4H-SiC (P63mc), Be on Si's site next to O on C's site, 4H polytype, charge 0, on the C site with 4 Si at 1.88 to 1.90 Å and the Si site with 4 C at 1.88 to 1.89 Å, atom: Be with 3 C at 1.79 to 1.80 Å, part of the defect
functional: HSE06 ΔSCF on r2SCAN geometries
remark: such values missed their lab check, which had only other elements
Be 1s XPS chemical shift vs. Be on the Si site (q = -2): 1.50 eV

GaN, (Sc(Ga)–Be(i)) defect complex, charge +2, atom: Be with 3 N at 1.63 to 1.68 Å and 5 Ga at 2.24 to 2.57 Å, part of the defect
functional: r2SCAN ΔSCF
remark: such values missed their lab check, which had only other elements
Be 1s XPS chemical shift vs. Be on the Ga site (q = -1): 2.50 eV